Simulation summary

[HSE06+D3] C10H14O4Pt (space group P-1), pressurized to 2 GPa: computed electronic band gap = 3.5 eV
[HSE06+D3(BJ)] C52H46O4 (space group P-1): computed minimum direct band gap = 2.656 eV
[HSE06+BSE] ordered BCl0.5Br2.5 (space group Pm), pressurized to 2 GPa: binding energy E_bind of the lowest momentum-direct exciton = 2.111 eV, lowest bright exciton energy = 4.086 eV, index of refraction at 589 nm (excitons included) = 2.020
[LDA] Al2Co5Ni (space group I4/mmm), lattice fixed to that of Fe2Co5Ni (remark: doubtful): magnetocrystalline anisotropy per atom (positive favours an easy axis over an easy plane) = 0.022 meV atom⁻¹, Ku = 0.354 MJ/m³, orbital magnetic moment of the most magnetic element = 0.032 Bohr magnetons